DFT results

Q: What does r²SCAN give for Ti3Si5Ge (C2) (-0.75% uniaxial strain along [100])?
A: The average DOS within approximately ±0.2 eV of the Fermi level is 0.388 states/eV per atom, the E_strain is 0.777 meV per atom and the stress along the uniaxial loading direction (positive for tension) is -2.367 GPa.

Q: What does DFT-LDA give for rhombohedral MnFe2Al4 (R-3m, no. 166) (at 5 GPa) (remark: doubtful)?
A: The magnetic moment per atom is 0.0 μB/atom.

Q: What does r²SCAN give for Mn4Sb2AsP (P-3m1)?
A: The single-crystal elastic constant C13 is 66.53 GPa, the single-crystal elastic constant C33 is 97.97 GPa, the single-crystal elastic constant C44 is 48.58 GPa, the maximum local spin moment is 4.068 μ_B, the Hill-averaged Poisson ratio is 0.315 and the polycrystalline longitudinal elastic wave velocity vl is 4.389 km/s.

Measurements on unstrained Zn2SiO4 (willemite, R-3) find a band gap of 5.4 eV.
Q: What does HSE give for wadsleyite-type zinc silicate ((001) in-plane biaxial strain of +3%, no out-of-plane cell relaxation)?
A: The calculated band gap is 3.8 eV.

Q: What does r²SCAN give for trigonal CaScZn2Ge2 (P-3m1, no. 164)?
A: The formation enthalpy is -0.6 eV/atom.

Task: estimate the GGA-PBEsol result for rhombohedral Hf3Ru4Zn (R-3m, no. 166) (biaxially strained by +2% in the (0001) plane).
Answer: average DOS within approximately ±0.2 eV of the Fermi level 0.471 states/eV per atom, E_strain 13.44 meV per atom and mean biaxial stress (tension positive) 6.798 GPa

Task: estimate the HISS result for C26H12F2N2O4 (P21/c).
Answer: calculated Eg (direct) 2.764 eV

Task: estimate the MACE-MPA-0 (machine-learned potential) result for orthorhombic Ba4NiBiO8 (Cmmm, no. 65) (+1.5% axial strain in the [001] direction).
Answer: V/N 17 Å3/atom